perovskite phase of SrTiO3, (110) film clamped to the lattice of SrNbO3, space group Cc, pseudocubic axes a ≤ b, single domain at 0 K and fixed strain
functional: r2SCAN+rVV10 with PBEsol's Born charges and ε∞
remark: this method missed its lab check; the cell is polar, so this may be a frozen ferroelectric's response; omits the quantum motion that keeps real SrTiO3 non-polar
lowest principal static k-value: 40.6
intermediate principal static dielectric constant: 75.6
max. principal static k-value: 121

Y-doped anatase TiO2 with 2 Y on the Ti sublattice and 2 H at interstitial sites per 8 f.u., minimum-energy configuration among those examined, no residual stress, sp. gr. P1, anatase parent-cell axes (a ≤ b), monodomain at constant strain and 0 K
functional: r2SCAN+rVV10 with PBEsol's Born charges and ε∞
remark: this method missed its lab check; the anatase cell is partly reconstructed
lowest principal static k-value: 24.0
intermediate principal static dielectric constant: 30.9
max. principal static k-value: 55.8

(La, Ta) co-doped anatase TiO2 (1 La_Ti + 1 Ta_Ti in 16 f.u.), minimum-energy configuration among those examined, no residual stress, sp. gr. C2, anatase parent-cell axes (a ≤ b), monodomain at constant strain and 0 K
functional: PBEsol
remark: the same calculation in r2SCAN+rVV10 missed its lab check; the cell is polar, so this may be a frozen ferroelectric's response
lowest principal static k-value: 23.0
intermediate principal static dielectric constant: 42.9
max. principal static k-value: 44.6

rutile cell of 16 TiO2 formula units with 2 Ti replaced with Al and 1 O atom removed, lowest-energy arrangement identified, coherent (110) epitaxial film on IrO2, Cm, a ≤ b in the ideal rutile setting, single-domain constant-strain response at 0 K
functional: LDA
remark: the same calculation in r2SCAN+rVV10 missed its lab check; the rutile cell can't hold a distortion that may lower it; for one orientation of the dopants; the cell is polar, so this may be a frozen ferroelectric's response; undoped rutile TiO2 comes out much too soft
lowest principal static k-value: 46.7
intermediate principal static dielectric constant: 73.0
max. principal static k-value: 85.6

perovskite SrTiO3 with 2 In for Ti and 1 O vacancy in 8 formula units, lowest arrangement found, stress-free, space group P1, pseudocubic axes a ≤ b ≤ c, single domain at 0 K and fixed strain
functional: PBEsol
remark: the same calculation in r2SCAN+rVV10 missed its lab check; the cell is polar, so this may be a frozen ferroelectric's response; omits the quantum motion that keeps real SrTiO3 non-polar
lowest principal static k-value: 40.3
intermediate principal static dielectric constant: 124
max. principal static k-value: 133

perovskite BaTiO3 supercell of 8 formula units with 1 Ti replaced by Ga and another 1 by Nb, T = 0 K, single domain, strain fixed at the zero-stress geometry, most favorable configuration found, SG Cm, pseudocubic a ≤ b ≤ c
functional: r2SCAN+rVV10 with PBEsol's Born charges and ε∞
remark: this method missed its lab check; the cell is polar, so this may be a frozen ferroelectric's response
lowest principal static k-value: 34.7
intermediate principal static dielectric constant: 74.0
max. principal static k-value: 85.7

rutile TiO2 with 2 La for Ti and 1 O vacancy in 8 formula units, lowest arrangement found, (101) film clamped to the lattice of MoO2, space group P1, the ideal rutile cell's axes, single domain at 0 K and fixed strain
functional: r2SCAN+rVV10 with PBEsol's Born charges and ε∞
remark: this method missed its lab check; the rutile cell is probably only metastable; the rutile cell is partly reconstructed; for one orientation of the dopants; undoped rutile TiO2 comes out much too soft
lowest principal static k-value: 14.7
intermediate principal static dielectric constant: 23.7
max. principal static k-value: 31.1

perovskite SrTiO3 with 1 Cd for Sr in 4 formula units, stress-free, space group P1, pseudocubic axes a ≤ b ≤ c, single domain at 0 K and fixed strain
functional: PBEsol
remark: the same calculation in r2SCAN+rVV10 missed its lab check; a very soft mode makes the permittivity uncertain along one axis; functionals disagree over twofold along one direction; functionals disagree on how polar it is; the cell is polar, so this may be a frozen ferroelectric's response; omits the quantum motion that keeps real SrTiO3 non-polar
lowest principal static k-value: 104
intermediate principal static dielectric constant: 154
max. principal static k-value: 2770